[vdW-DF] NiBa3O4 in R-3c, No. 167, +1% biaxial strain in the (0001) plane, other dimensions held: maximum atom-resolved spin moment = 1.261 μ_B
[PBEsol] Ge2Bi2Se5, 2D sheet: directionally averaged hole effective mass (harmonic mean) = 0.734 m_0
[PBEsol] LaF3 in P6_3/mmc, No. 194: unit-cell parameter a = 4.124 Å, c-axis length = 7.282 Å, ρ = 6.067 g cm⁻³, average nearest-neighbor distance ⟨dNN⟩ = 2.392 Å, min. F–1NN distance = 2.381 Å, d_max from F to its first coordination shell = 2.684 Å [experimental value: a = 4.148, c = 7.354 Å (tysonite, hexagonal); LaF3 (P-3c1): density 5.94 g/cm³ (given as specific gravity)]
[PBEsol] Ni4AuAl3 in P4/mmm: ΔHf = -0.5 eV/atom
[HSE06] InAl3N2As2 in Cmm2 (remark: doubtful: it includes the strain energy of another functional's geometry): ΔHf = -0.5 eV/atom
[PET-OMat-S (machine-learned potential)] CdAlZn6Ca8 in Cmmm, No. 65: ΔHf = -0.3 eV/atom
[PBEsol+SOC] NiCoAs in P4/nmm, No. 129: DOS within ~0.2 eV of EF = 0.331 states/eV per atom
[DD-RSH-CAM] C4H10N2S4 in P2_1/c, No. 14: theoretical bandgap energy = 2.5 eV
[r²SCAN] CoCu in Amm2: magnetization M = 0.9 μB/atom
[MACE-MPA-0 (machine-learned potential)] Pb3BaO4 in Cmmm, No. 65: Hill shear modulus = 31.96 GPa, E_VRH = 85.09 GPa, Poisson's ratio (Voigt–Reuss–Hill average) = 0.331, isotropic aggregate VP = 3.777 km/s, transverse wave speed cT in a polycrystalline solid = 1.898 km/s, Debye temperature from elastic constants = 236.4 K
[HSE06+D3(BJ)] AuS in P2_1/c, No. 14: theoretical Eg^dir = 1.126 eV
[SCAN] Ag3Ni in P6_3/mmc, No. 194 (remark: doubtful: it includes the strain energy of another functional's geometry): ΔHf = 0.2 eV/atom
[r2SCAN+rVV10] ScSiGeTaO8 in I-4m2, No. 119, +2.4% biaxial strain in the (001) plane, other dimensions held: average electron effective mass = 2.32 m_0
[GAM] TiCoPtZn in F-43m, on the lattice of TiCoNiZn: magnetization M = 0.2 μB/atom
[HSE06] Zn4Sr2GeSi3 in P-4m2, No. 115, +2% biaxial strain in the (001) plane: DOS within ~0.2 eV of EF = 0.187 states/eV per atom
[GLLB-SC] Mg2Pb2SSe3 in P4mm, No. 99, at 3 GPa: average electron effective mass = 0.36 m_0